When B2NP (space group Pmn21) is calculated with PET-OMAD-S (machine-learned potential), the K0 is 220 GPa.
When BrHINa (space group Pm) is calculated with PBEsol, the static dielectric constant ε0 is 9.